At the r2SCAN-D4//rev-vdW-DF2 level, the sublimation reaction 2 HgI2(s) → Hg2I4(g) (layer structure, SG P42/nmc, 8 f.u./primitive cell) (remark: the same calculation in rev-vdW-DF2 missed its lab check on differences between like compounds) shows a ΔE_sub (static, no vibrations) of 129.5 kJ mol⁻¹ and a Δ_subH at 298 K of 124.5 kJ mol⁻¹.

At the rev-vdW-DF2 level, the sublimation 1/2 Ga2(C7H16NO2)2(Me)4(s) → GaC9H22NO2(g) (C7H16NO2 has SMILES COCCNCC(C)(C)[O-]) (hypothetical P-1 molecular crystal with 2 formula units in the primitive cell, packing taken from the Al analog) (remark: this method missed its lab check on differences between like compounds; this functional's sublimation energies depend on the pseudopotentials) shows a ΔE_sub (static, no vibrations) of 117.6 kJ mol⁻¹ and an enthalpy of sublimation at 298 K, estimated as the static sublimation energy minus 2RT of 112.6 kJ mol⁻¹.

At the PBE0-D4//rev-vdW-DF2 level, solid Ce(C13H23)3 (C13H23 has SMILES C=C(C=C([CH2-])C(C)(C)C)C(C)(C)C) (molecular crystal, space group P-1, Z = 2 in the primitive cell) (remark: the same calculation in rev-vdW-DF2 missed its lab check on differences between like compounds) shows a ΔE_sub (static, no vibrations) of 137.7 kJ mol⁻¹, an enthalpy of sublimation at 298 K, estimated as the static sublimation energy minus 2RT of 132.7 kJ mol⁻¹ and a DFT-D4 dispersion term in the electronic sublimation energy of 169.4 kJ mol⁻¹.

At the r2SCAN+rVV10//rev-vdW-DF2 level, solid Ce(C13H32N3Si2)(hmds)2 (C13H32N3Si2 has SMILES CC(C)N=C([N-]C(C)C)N([Si](C)(C)C)[Si](C)(C)C) (molecular crystal, space group P21/c, 4 formula units per primitive cell) (remark: the same calculation in rev-vdW-DF2 missed its lab check on differences between like compounds) shows a ΔE_sub (static, no vibrations) of 164.2 kJ mol⁻¹ and an enthalpy of sublimation at 298 K, estimated as the static sublimation energy minus 2RT of 159.3 kJ mol⁻¹.